First-principles data

Q: What does r²SCAN give for Hf2TiIrAu2Al3 (space group Amm2)?
A: The Hf 5d partial density of states at the Fermi level per eV per Hf atom is 0.72, the Ti 3d partial density of states at the Fermi level per eV per Ti atom is 1.17, the Ir 5d partial density of states at the Fermi level per eV per Ir atom is 0.27, the Au 5d partial density of states at the Fermi level per eV per Au atom is 0.12 and the Al 3p partial density of states at the Fermi level per eV per Al atom is 0.26.